Calculations on the (100) surface plane of Zn₃Cd₂S₄Se (space group Imm2) (3.9 Å thick layer) with HSE06 yield a computed band gap of 3.3 eV.

Calculations on Al₄PdPt₃Ca₂ (space group P4̄m2) with PBEsol yield a D(E) averaged from about 0.4 eV below to about 0.4 eV above E_F of 0.503 states/eV per atom.

With BLYP, we obtain for InRh₂Mg (space group Fm3̄m) a D(E) averaged from about 0.4 eV below to about 0.4 eV above E_F of 0.358 states/eV per atom.

Calculations on the (010) surface plane of HgCd₄Te₅ (space group Cm) (6.9 Å thick layer) with WC yield an ionization potential of 5.2 eV.

With PBEsol, we obtain for the (100) surface plane of HgNaPS₄ (space group I4̄) (9.5 Å thick layer) (remark: doubtful: the cells may differ in a second way, such as a distortion that only some of them made, so their differences needn't come from the stated change) a surface formation energy of 0.1 J/m^2.

With r2SCAN, we obtain for the (010) surface plane of RhTi (space group Cmcm) (9.3 Å thick layer) a work function φ of 4.2 eV.

With r2SCAN+SOC, we obtain for InAgAu₂Sb (space group P3m1) (remark: doubtful: it includes the strain energy of another functional's geometry) a formation energy per atom of 0.0 eV atom⁻¹.

Calculations on the (010) surface of Zn2HfO4 (space group Pbam) (4.8 Å film) with r2SCAN yield a surface formation energy of 0.6 J/m^2.

With HISS, we obtain for the (100) surface plane of GaIn₂PSb₂ (space group I4̄m2) (4.4 Å thick layer) (remark: doubtful: it includes the strain energy of another functional's geometry) a surface formation energy of 0.5 J/m^2.

With SevenNet-0 (machine-learned potential), we obtain for a C_Ga center (site 2 of 2) in Ga₄CaO₇ (space group C2/c) (substituted fraction x = 1/8) a substitutional energy of 3.6 eV.

With optB88-vdW, we obtain for an As_Te center in Cu₂AgSbTe₄ (space group I4̄2m) (substituted fraction x = 1/20) a D(E) averaged from about 0.4 eV below to about 0.4 eV above E_F of 0.385 states/eV per atom.

Calculations on Ta4FePt (space group P4/mcc) with PET-OMat-S (machine-learned potential) yield a min. optical phonon freq. at Γ (imag. as negative) of 77.26 1/cm.

Calculations on the (101̄0) surface plane of Co₃VZr₂ (space group P6₃/mmc) (13.0 Å thick layer) with r2SCAN yield a surface formation energy of 2.4 J/m^2.

Calculations on a 2D sheet of CuC₄NH₃I (space group P1̄) (1L) with LDA (remark: doubtful: it includes the strain energy of another functional's geometry) yield a formation energy per atom of -0.1 eV atom⁻¹.

With PET-OMAD-S (machine-learned potential), we obtain for Ti2W2CN (space group I-4m2) a formation energy per atom of -0.7 eV atom⁻¹.

With PBEsol, we obtain for the (110) surface of PtZnIn (space group F-43m) (8.7 Å film) (remark: doubtful: the k-mesh, or the interpolation on it, may be too coarse) a D(E) averaged from about 0.2 eV below to about 0.2 eV above E_F of 0.444 states/eV per atom.

Calculations on the (112̄0) surface plane of WNb₂CN₂ (space group P6̄m2) (7.3 Å thick layer) with PBEsol yield a D(E) averaged from about 0.2 eV below to about 0.2 eV above E_F of 0.577 states/eV per atom.

With LDA, we obtain for ZrHfSr₂O₆ (space group P4/m) a formation energy per atom of -3.7 eV atom⁻¹.

Calculations on PdRbCsSe₂ (space group C2/m) with PBEsol yield a formation energy per atom of -0.9 eV atom⁻¹.

With r2SCAN+D3(BJ)-ATM, we obtain for a 2D sheet of V₂PtTe₆ (space group C2/m) (1L) a magnetization M of 0.3 Bohr magnetons per atom.

With PBEsol, we obtain for GaTi₆C (space group R3̄) a D(E) averaged from about 0.4 eV below to about 0.4 eV above E_F of 1.051 states/eV per atom.

Calculations on Co substituting for Ni in Na2NiFeF7 (space group Imma) (1 in 4) with r2SCAN+rVV10 (remark: not the ground state) yield a total magnetization of the cell of 29 Bohr magnetons and a largest local magnetic moment (spin contribution) of 4.160 Bohr magnetons.

Calculations on W₃V₂Ta (space group P4/mmm) with r2SCAN yield an atomic volume of 15 Å^3/atom.

Calculations on the (110) surface plane of AlAg (space group P4/mmm) (10.1 Å thick layer) with r2SCAN+SOC yield a work function φ of 4.4 eV.